Compound	Case	Method	Remark	Result
alpha-phase Al$_2$O$_3$ with a clean exposed (1$\bar{1}$02) plane	ordered monolayer of the thiol C6H6S (R-SH → RS* + H*, R = phenyl, H* on a surface anion), packing density 2.74 molecules/nm², 2 per supercell	rev-vdW-DF2	not checked against measurements	monolayer formation energy per molecule from the uncoated substrate and the vapor (negative values favorable) -1.84 eV; area-normalized reaction energy with respect to the uncoated substrate and the vapor (negative values favorable) -5.0 eV/nm²
pristine GaN(10$\bar{1}$0)	ordered monolayer of the phosphonic acid C7H9O3P (R-PO(OH)2 → RPO3H* + H*, R = benzyl, H* on a surface anion), packing density 4.06 molecules/nm², 2 per supercell	optB88-vdW on rev-vdW-DF2 geometries	not checked against measurements; protons moved, so the layer isn't quite the equation's product	monolayer formation energy per molecule from the uncoated substrate and the vapor (negative values favorable) -4.91 eV
(0001) face of bare cobalt	ordered monolayer of the sulfonic acid C10H5F17O3S (R-SO3H → RSO3* + ½ H2, R = 1H,1H,2H,2H-perfluorodecyl), packing density 2.72 molecules/nm², 1 per supercell	rev-vdW-DF2	not checked against measurements	monolayer formation energy per molecule from the uncoated substrate and the vapor (negative values favorable) -2.02 eV; area-normalized reaction energy with respect to the uncoated substrate and the vapor (negative values favorable) -5.5 eV/nm²; bare-surface work function Φ$_0$ 5.23 eV
bare GeO$_2$(110) in the rutile structure	ordered monolayer of the alcohol C8H18O (R-OH → RO* + H*, R = octyl, H* on a surface anion), packing density 4.2 molecules/nm², 3 per supercell	r2SCAN+rVV10 on rev-vdW-DF2 geometries	not checked against measurements; sensitive to the slab's thickness; protons moved, so the layer isn't quite the equation's product	monolayer formation energy per molecule from the uncoated substrate and the vapor (negative values favorable) -2.09 eV
pristine AlN(10$\bar{1}$0)	ordered monolayer of the phosphonic acid C12H24F3O3P (R-PO(OH)2 → RPO3H* + H*, R = 12,12,12-trifluorododecyl, H* on a surface anion), packing density 4.32 molecules/nm², 2 per supercell	r2SCAN+rVV10 on rev-vdW-DF2 geometries	not checked against measurements; protons moved, so the layer isn't quite the equation's product; the molecules pull a cation off the surface, and may etch it	monolayer formation energy per molecule from the uncoated substrate and the vapor (negative values favorable) -6.97 eV
(111) face of bare iridium	ordered monolayer of the phosphonic acid C11H25O4P (R-PO(OH)2 → RPO3H* + ½ H2, R = 11-hydroxyundecyl), packing density 3.93 molecules/nm², 1 per supercell	r2SCAN+rVV10 on rev-vdW-DF2 geometries	not checked against measurements; a thicker slab probably binds a little more strongly	monolayer formation energy per molecule from the uncoated substrate and the vapor (negative values favorable) -2.48 eV
bare TiO$_2$(110) in the rutile structure	ordered monolayer of the carboxylic acid C13H10O2 (R-COOH → RCOO* + H*, R = biphenyl-4-yl, H* on a surface anion), packing density 2.61 molecules/nm², 1 per supercell	BEEF-vdW on rev-vdW-DF2 geometries	not checked against measurements; sensitive to the slab's thickness	monolayer formation energy per molecule from the uncoated substrate and the vapor (negative values favorable) -1.62 eV
(10$\bar{1}$0) face of bare ruthenium	ordered monolayer of the amine C6H7N (R-NH2 → RNH2*, R = phenyl), packing density 4.36 molecules/nm², 2 per supercell	optB88-vdW on rev-vdW-DF2 geometries	not checked against measurements	monolayer formation energy per molecule from the uncoated substrate and the vapor (negative values favorable) -1.50 eV